We ran r²SCAN on anhydrous carnotite (KUVO6) and found that its electronic contribution to the dielectric constant from r2SCAN is 3.73. We ran r²SCAN on Sr3CuAsTe2 [No. 194] and found that its electronic contribution to the dielectric constant from r2SCAN is 7.90. We ran r²SCAN on Na2ZnSiO4 [No. 7] and found that its electronic contribution to the dielectric constant from r2SCAN is 2.64. We ran r²SCAN on Sm4(HO2)(SeO4)4(OH)3 [No. 1] and found that its electronic contribution to the dielectric constant from r2SCAN is 3.00. When C2O5F2 [No. 92] is calculated with r²SCAN, the electronic contribution to the dielectric constant from r2SCAN is 2.17. We ran r²SCAN on KAc3GeTe3 [No. 214] and found that its electronic contribution to the dielectric constant from r2SCAN is 9.24. When BaHgSe [No. 194] is calculated with r²SCAN, the electronic contribution to the dielectric constant from r2SCAN is 8.79. When Cs2Zn3S4 [No. 72] is calculated with r²SCAN, the electronic contribution to the dielectric constant from r2SCAN is 4.34. We ran r²SCAN on Cd4BeTe5 [No. 82] and found that its electronic contribution to the dielectric constant from r2SCAN is 7.46. We ran r²SCAN on Tl2CdO2 [No. 166] and found that its electronic contribution to the dielectric constant from r2SCAN is 7.65. We ran r²SCAN on PbSc2ZrS6 [C2/m] and found that its electronic contribution to the dielectric constant from r2SCAN is 7.13. When ordered LiSrGa0.5Al0.5N2 [No. 2] is calculated with r²SCAN, the electronic contribution to the dielectric constant from r2SCAN is 5.32. We ran r²SCAN on Cu2Cd2Zn5GeS10 [No. 5] and found that its electronic contribution to the dielectric constant from r2SCAN is 6.47. We ran r²SCAN on PbCdS2 [No. 227] and found that its electronic contribution to the dielectric constant from r2SCAN is 10.46. We ran r²SCAN on Ba3TiO5 [No. 130] and found that its electronic contribution to the dielectric constant from r2SCAN is 3.84. We ran r²SCAN on Ca3GeO [No. 62] and found that its electronic contribution to the dielectric constant from r2SCAN is 12.95.